First-principles data

(111) C₂Ca₂Te surface (C2/m, no. 12)
functional: DFT-r2SCAN
VBM depth below vacuum: 4.65 eV

(100) CMoTa surface (C2/m, no. 12)
functional: DFT-r2SCAN
work function: 4.68 eV

B₄K₆Nb₃O₂₄Os₃ (C2/m, no. 12)
functional: DFT-r2SCAN
formation enthalpy: -2.17 eV atom⁻¹

MnSO₃ (manganese sulfite) (R-3, no. 148)
functional: r2SCAN+U
largest local moment: 4.26 Bohr magnetons
Js: 0.00 T
energy by which FM order is favored over the best competing order: -11 meV per magnetic atom

CrF₇Sn (P2₁/c, no. 14)
functional: r2SCAN+U+rVV10
mass per unit volume: 4.22 g/cm^3
energy relative to competing phases: 26 meV/atom

MgO₂V (I4₁/amd, no. 141)
functional: DFT-r2SCAN
mass per unit volume: 4.63 g/cm^3
energy relative to competing phases: 32 meV/atom
cohesive energy of the solid: 5.60 eV atom⁻¹

hexagonal FeInO₃
functional: r2SCAN+U+rVV10
formation enthalpy: -1.81 eV atom⁻¹

CrN₉Ta₁₇ (P1, no. 1)
functional: DFT-r2SCAN
formation enthalpy: -0.98 eV atom⁻¹

Bi2IrSe5 (P21/m)
functional: HSE06+D3
total magnetic moment per atom: 0.00 μ_B/atom

TaBeB (P-6m2), plane: (0 0 1), along: 1 -1 0
functional: DFT-r2SCAN
theoretical shear strength: 48.1 GPa
shear strain γ at the maximum of the stress–strain curve: 24 %

Li2CuVO4 (Imma)
functional: r2SCAN+U
V/N: 9.1 Å^3/atom

BiCuO₄Ti (Pca2₁, no. 29)
functional: r2SCAN+rVV10
mass per unit volume: 6.81 g/cm^3
energy relative to competing phases: 84 meV/atom
cohesive energy of the solid: 5.28 eV atom⁻¹

I₂O₅W₂ (C2/c, no. 15)
functional: r2SCANh
calculated band gap: 0.89 eV

1T-VSe2 (P-3m1)
functional: r2SCAN+rVV10
mass per unit volume: 5.63 g/cm^3
cohesive energy of the solid: 4.29 eV atom⁻¹
N(EF): 0.453 per eV per atom

GaSb3O6 (P63/mcm)
functional: r2SCAN+rVV10
mass per unit volume: 4.52 g/cm^3
energy relative to competing phases: 224 meV/atom
cohesive energy of the solid: 4.25 eV atom⁻¹

SrO₂ (strontium peroxide) (Immm, no. 71)
functional: DFT-HSE06
calculated SOC-corrected band gap: 4.25 eV

P₂S₅ (phosphorus pentasulfide) (Fdd2, no. 43)
functional: r2SCAN+rVV10
bulk elastic modulus: 19 GPa

Fe8O9(OH)6 (C2)
functional: r2SCAN+U+rVV10
calculated band gap: 2.38 eV

BiNb₅TaW (Pmm2, no. 25)
functional: DFT-r2SCAN
total magnetic moment per atom: 0.00 μ_B/atom

BCu₅O₃Se (Pnma, no. 62)
functional: r2SCAN+rVV10
formation enthalpy: -0.86 eV atom⁻¹

HfNa₃O₅Tb (Fddd, no. 70)
functional: DFT-r2SCAN
remark: 4f levels left out
calculated band gap: 5.06 eV

L21 Co₂FeIn, double counting: fixed, bands: r2scan, kelvin: 600
functional: r2SCAN+DMFT at 600 K with a fixed double counting, paramagnetic
DMFT spectral gap in the paramagnetic state: 0.0 eV
largest persistent on-site moment along one axis in the paramagnetic DMFT solution: 2.68 Bohr magnetons
largest equal-time local moment ⟨m_z²⟩^(1/2) from dynamical mean-field theory (DMFT): 2.87 Bohr magnetons

NaLiNb2O4 (P-3m1)
functional: DFT-r2SCAN
mass per unit volume: 5.69 g/cm^3
energy relative to competing phases: 3 meV/atom
cohesive energy of the solid: 5.89 eV atom⁻¹

Mo₂N₄P (R-3m, no. 166)
functional: r2SCAN+rVV10
remark: the magnetic order is undecided
total magnetic moment per atom: 0.00 μ_B/atom

MgNiFeSnSe4 (Pmma)
functional: r2SCAN+rVV10
formation enthalpy: -0.59 eV atom⁻¹

GaIr₂Mn₄Os (I4/mmm, no. 139)
functional: DFT-r2SCAN
bulk elastic modulus: 191 GPa

Ba₈Mn₈O₂₁ (C2, no. 5)
functional: DFT-r2SCAN
G-modulus: 72 GPa
E: 178 GPa

Mn4Al9 (Fmm2)
functional: DFT-r2SCAN
formation enthalpy: -0.16 eV atom⁻¹

CoHfN₃Y (C2/m, no. 12)
functional: DFT-r2SCAN
remark: the magnetic order is undecided
total magnetic moment per atom: 0.17 μ_B/atom

YSc2Fe4Ni2Si6 (I4/mmm)
functional: DFT-r2SCAN
total magnetic moment per atom: 0.67 μ_B/atom

YNi4PSe4 (P3)
functional: r2SCAN+rVV10
energy relative to competing phases: 68 meV/atom
cohesive energy of the solid: 4.64 eV atom⁻¹
N(EF): 0.48 per eV per atom

Pd₅SV (P4/mmm, no. 123)
functional: DFT-r2SCAN
G-modulus: 51 GPa
E: 137 GPa